First-principles data

crystal; space group; theory; remark; heat of formation [eV atom⁻¹]
tetragonal ordered Sc0.5In0.5N; P4/mmm; DFT (LDA); doubtful: it includes the strain energy of another functional's geometry; -1.10